Crystal & Space group & Functional & Bulk modulus K [GPa] \\
\hline
Ag$_3$Pd$_2$ & R$\bar{3}$m & PET-OMat-S (machine-learned potential) & 115 \\